Calculated properties

amorphous form of InGaZnO4, Ga atom (bonded to 5 O; 3.68 Å from the defect) at an O vacancy (charge 0; the missing O was bonded to 1 Ga and 3 Zn; nearest metals Ga at 1.5 Å, Zn at 1.5 Å, Zn at 2.6 Å, Zn at 2.7 Å and Ga at 3.6 Å) by LAK on r2SCAN geometries (remark: such values missed their lab check; a learned potential made the glass) -> quadrupole coupling C_Q of ⁷¹Ga 6.7 MHz
amorphous form of Ga2O3, Ga atom (bonded to 4 O; 3.42 Å from the defect) at an O vacancy (charge 0; the missing O was bonded to 3 Ga; nearest metals Ga at 1.4 Å, Ga at 1.6 Å, Ga at 2.1 Å, Ga at 3.0 Å and Ga at 3.4 Å) by HSE06 on r2SCAN geometries (remark: such values missed their lab check; a learned potential made the glass) -> quadrupole coupling C_Q of ⁷¹Ga -14.0 MHz